DFT results

With r2SCAN, we obtain for hexagonal Sc4SiN3 (P6_3/mmc, No. 194) a cell volume per atom of 13 Å3/atom.
Calculations on orthorhombic BiWO4 (Cmcm, No. 63) with r2SCAN+U yield a theoretical total gap width in the non-metallic spin channel of 3.00 eV.
Calculations on Ba2TmCu4O8 (Cmmm) with HSE06 (remark: 4f moments left out) yield a maximum absolute local magnetic moment on Cu (atomic-sphere integration) of 0.68 μ_B.
Calculations on monoclinic Sc4Bi2SbTe (P2/m, No. 10) with r2SCAN+rVV10 yield an enthalpy of formation of -1.1 eV atom⁻¹.
Calculations on monoclinic MgAgGa3 (P2_1/m, No. 11) with r2SCAN yield a plasma frequency ωp of 6.13 eV, a root-mean-square Fermi velocity of 9.86 ×10⁵ m/s, an electrical resistivity times electron MFP of 14.0 ×10⁻¹⁶ Ω m², a minimum plasma frequency of 5.53 eV, a maximum plasma energy ħω_p of 6.52 eV and a resistivity scaling figure of merit ρλ for the best axis of 12.8 ×10⁻¹⁶ Ω m².
Calculations on monoclinic SnP4O12 (C2/c, No. 15) with r2SCAN yield an effective electron mass in the c direction of 0.50 mₑ, an electron m* (∥ b) of 0.68 mₑ and an effective electron mass along a* of 1.1 mₑ.
With r2SCAN, we obtain for orthorhombic Ni3Pt2Cu3 (Pmmm, No. 47) a compression modulus of 204 GPa.
Calculations on trigonal EuPdSbO6 (P-31c, No. 163) with r2SCAN yield an enthalpy of formation of -1.7 eV atom⁻¹.